Calculated properties

KLiMg3O4 (potassium lithium magnesium oxide) (space group Cm, No. 8) by SevenNet-0+D3(BJ) (machine-learned potential) (remark: without LO-TO splitting) → maximum zone-center phonon frequency (no LO-TO splitting) 629 cm^-1
intermetallic CdZrIrNi (space group F-43m, No. 216) by DFT (LDA) (remark: without LO-TO splitting) → maximum zone-center phonon frequency (no LO-TO splitting) 201 cm^-1
TiTaNbIr (space group F-43m) by optB88-vdW (remark: without LO-TO splitting) → maximum zone-center phonon frequency (no LO-TO splitting) 249 cm^-1
intermetallic PtAl4 (space group I4/mmm, No. 139) by DFT (r2SCAN) (remark: without LO-TO splitting) → maximum zone-center phonon frequency (no LO-TO splitting) 347 cm^-1
Ga4AlBN6 (space group R3), at 6 GPa by DFT (PBEsol) (remark: without LO-TO splitting) → maximum zone-center phonon frequency (no LO-TO splitting) 807 cm^-1
AlAs2Ga2Sb5 (space group R3m, No. 160) by PET-OMAD-S (machine-learned potential) (remark: without LO-TO splitting) → maximum zone-center phonon frequency (no LO-TO splitting) 323 cm^-1
SeSiZr3 (space group Cmcm, No. 63) by hybrid DFT (HSE06) (remark: without LO-TO splitting) → maximum zone-center phonon frequency (no LO-TO splitting) 359 cm^-1
δ-AuSn by rev-vdW-DF2 (remark: without LO-TO splitting) → maximum zone-center phonon frequency (no LO-TO splitting) 153 cm^-1
ReS3TaTe (space group P3m1, No. 156) by rev-vdW-DF2 (remark: without LO-TO splitting) → maximum zone-center phonon frequency (no LO-TO splitting) 382 cm^-1
intermetallic Hf4CuGa (space group I422, No. 97), keeping the Ta4CuGa lattice by hybrid DFT (HSE06) (remark: without LO-TO splitting) → maximum zone-center phonon frequency (no LO-TO splitting) 286 cm^-1
montroydite (mercuric oxide) (space group Pnma, No. 62), biaxial ε∥ = +2%, (001) plane by DFT (LDA) (remark: without LO-TO splitting) → maximum zone-center phonon frequency (no LO-TO splitting) 588 cm^-1
BaFInSi (space group P4/nmm, No. 129) by DFT (r2SCAN) (remark: without LO-TO splitting) → maximum zone-center phonon frequency (no LO-TO splitting) 286 cm^-1
AlB2GaN4 (space group Amm2, No. 38) by DFT (r2SCAN) (remark: without LO-TO splitting) → maximum zone-center phonon frequency (no LO-TO splitting) 952 cm^-1
RbClF (space group I4/mmm) by PBEsol+D3(BJ) (remark: without LO-TO splitting) → maximum zone-center phonon frequency (no LO-TO splitting) 435 cm^-1
Cs2NaCdF6 (cesium sodium cadmium fluoride) (space group Fm-3m, No. 225) by DFT (PBEsol) (remark: without LO-TO splitting) → maximum zone-center phonon frequency (no LO-TO splitting) 393 cm^-1
CsGaInO4Rb (space group I-4, No. 82), at 3 GPa by DFT (r2SCAN) (remark: without LO-TO splitting) → maximum zone-center phonon frequency (no LO-TO splitting) 756 cm^-1